{"compound": "Hf6CuAs2", "space_group": "P-62m, no. 189", "method": "r2SCAN", "bulk modulus B_0 [GPa]": 141}
{"compound": "TiRh4Zn3", "space_group": "I4/mmm", "method": "r2SCAN", "bulk modulus B_0 [GPa]": 204}
{"compound": "HgZn(AsO4)(OH)", "space_group": "Pnma, no. 62", "method": "r2SCAN", "bulk modulus B_0 [GPa]": 75}
{"compound": "V2Ru3", "space_group": "I4/mmm, no. 139", "method": "r2SCAN", "bulk modulus B_0 [GPa]": 260}
{"compound": "Mg3NiAg2In3", "space_group": "P-62m, no. 189", "method": "r2SCAN", "bulk modulus B_0 [GPa]": 72}
{"compound": "Ba5SrMg6", "space_group": "Immm, no. 71", "method": "r2SCAN", "bulk modulus B_0 [GPa]": 17}
{"compound": "FeCo2Ge4", "space_group": "C2/m, no. 12", "method": "r2SCAN", "bulk modulus B_0 [GPa]": 125}
{"compound": "Hg3O2Cl2", "space_group": "P21/c, no. 14", "method": "r2SCAN", "bulk modulus B_0 [GPa]": 60}
{"compound": "ErRhSn", "space_group": "P-62m, no. 189", "method": "r2SCAN", "bulk modulus B_0 [GPa]": 121}
{"compound": "FeInCr2O8", "space_group": "C2/m, no. 12", "method": "r²SCAN+U", "bulk modulus B_0 [GPa]": 88}
{"compound": "Mg3Sn(CO3)4", "space_group": "R32, no. 155", "method": "r2SCAN", "bulk modulus B_0 [GPa]": 106}
{"compound": "ZrRh5Si", "space_group": "P4/mmm, no. 123", "method": "r2SCAN", "bulk modulus B_0 [GPa]": 225}